Computed values

formula & space group & experiment & method & result \\
\hline
monoclinic Sr4Nb2O9 & No. 15 & - & r2SCAN & [101]-direction electron mass 1.2 mₑ; effective mass of electrons along the crystallographic b axis 2.3 mₑ; effective mass mn* for electrons 2° away from [10−1] 42 mₑ \\
Ca3AsP & P21/c & - & r2SCAN+rVV10 & average Ca Bader charge 1.39 e; average As Bader charge -2.10 e; average P Bader charge -2.08 e \\
trigonal TlSnVBr6 & No. 149 & - & r2SCAN+U+rVV10 & n(Tl 6s) per atom summed over filled states 2.0; occupied Tl 6s band center relative to the valence band maximum -4.14 eV; n(Tl 6p) per atom summed over filled states 0.8; n(Sn 5s) per atom summed over filled states 1.7; occupied Sn 5s band center relative to the valence band maximum -5.76 eV; n(Sn 5p) per atom summed over filled states 1.6 \\
monoclinic C10H19Br2N3 & No. 4 & - & r2SCAN+rVV10 & atomic volume 10.0 Å³/atom \\
orthorhombic AlNbBr8 & No. 63 & - & r2SCAN+rVV10 & nearest-neighbour Al–Br distance 2.26 Å; nearest-neighbour Nb–Br distance 2.39 Å \\
tetragonal TiNb5Pt2 & No. 115 & - & r2SCAN & Nb–Nb nearest-neighbor distance 2.57 Å; nearest-neighbour Ti–Nb distance 2.57 Å; nearest-neighbour Nb–Pt distance 2.84 Å \\
monoclinic Li3Mn2NpS6 & No. 12 & - & HSE06 & theoretical bandgap 0.00 eV \\
LaSBr & P21/c & - & r2SCAN+rVV10 & average electron effective mass 1.30 mₑ \\
monoclinic ZnV2Cl6 & No. 12 & - & r2SCAN+U+rVV10 & hole density-of-states effective mass 9.1 mₑ; NV (300 K) 6.9e+20 cm^-3; energy offset ΔE to the next same-spin valence band 0.00 eV \\
rhombohedral KErO2 & No. 166 & density = 6.25 g/cm³ (α-NaFeO2 type, X-ray density) & r2SCAN & shear elastic modulus 58.7 GPa; Young's modulus E 146 GPa; Poisson ratio (ν) 0.24; crystal density 6.36 g cm⁻³; hydrostatic bulk modulus 92.9 GPa; universal anisotropy factor AU 0.70 \\
orthorhombic Mg2Ni2Sn & No. 71 & - & r2SCAN & n(Ni 3d) per atom summed over filled states 9.0; Ni 3d-band center vs. EF (occupied states) -1.74 eV; n(Sn 5s) per atom summed over filled states 1.6; Sn 5s-band center vs. EF (occupied states) -8.16 eV; n(Sn 5p) per atom summed over filled states 3.6; Sn 5p-band center vs. EF (occupied states) -3.65 eV \\
FeCmTeO6 & P-31c & - & r2SCAN+U & nearest-neighbour Te–O distance 1.93 Å; nearest-neighbour Fe–O distance 2.03 Å; dNN(Cm–O) 2.38 Å \\